Simulation summary

Within r2SCAN+rVV10, SrCuScTe2Se (space group Cmcm) is found to have a mean onsite force constant of the strontium atoms of 57 N/m, a mean onsite force constant of the copper atoms of 56 N/m, a mean onsite force constant of the scandium atoms of 87 N/m, a mean onsite force constant of the tellurium atoms of 95 N/m and a mean onsite force constant of the selenium atoms of 104 N/m.

Within r2SCAN+rVV10, BaAu2GeSe2S2 (space group C2) is found to have a mean onsite force constant of the barium atoms of 46 N/m, a mean onsite force constant of the gold atoms of 112 N/m, a mean onsite force constant of the germanium atoms of 227 N/m, a mean onsite force constant of the selenium atoms of 129 N/m and a mean onsite force constant of the sulfur atoms of 136 N/m.